Computed values

ZrSi2O6 (C2/c) / r2SCAN (remark: without LO-TO splitting) / top optical phonon 1110 cm-1
CaPb4Se5 (R-3m) / r²SCAN+rVV10 / net moment 0.0 μB/atom
HgGaAlSiAs4 (I-4) / HSE06 / volume 23 Å³/atom
ScAlCO (P3m1) / HSE06 with spin-orbit coupling where it matters, over all directions / mean electron mass 0.57 m_e
MgNi2O3 (Immm) / r²SCAN+U / calculated least direct gap 3.81 eV
DyMg2Ir3 (P-3m1) / r2SCAN / resistivity at 300 K of a square wire 8 nm wide in r2SCAN 20.0 μΩ cm
InSI (Pnma) / HSE06 / calculated least direct gap 2.20 eV
ScPt2Sn (Fm-3m) / r2SCAN / density 12.97 g/cm³ / cohesive energy 5.57 eV/atom / states at Fermi level 0.466 per eV per atom
ilmenite-type TlSbO3 (R-3), wavelength: 355, thickness: 2000, diameter: 80, bias: 5, gap: HSE06, bands: semilocal / AMSET (on r²SCAN's bands) / mobility of electrons in the photodiode 4.2 cm²/(V s) / mobility of holes in the photodiode 12.4 cm²/(V s)
InSnBi (R3m) / r2SCAN / logarithmic mean energy of the phonons that couple in r2SCAN 4.6 meV / London penetration depth without defects in r2SCAN 40 nm / coherence length without defects in r2SCAN 64 nm / spread of the superconducting gap over the Fermi surface in r2SCAN 48 % / product of λ and the phonons' mean square energy in r2SCAN 73 meV²
SiN2 (Pa-3) / harmonic phonons in HSE06 (as a correction to r²SCAN's) / lowest optical phonon at Γ (negative if imaginary) by HSE06 420 cm⁻¹ / highest phonon at Γ without the LO shift by HSE06 1085 cm⁻¹ / lowest frequency by HSE06 among the waves that double the primitive cell (negative if imaginary) 313 cm⁻¹ / most imaginary phonon (negative, or 0 if there is none) by HSE06 0 cm⁻¹ / top of the phonon spectrum by HSE06 1086 cm⁻¹ / mean phonon frequency by HSE06 686 cm⁻¹
(11-20) Zr3N2 surface (R-3c) / r2SCAN / work function 3.3 eV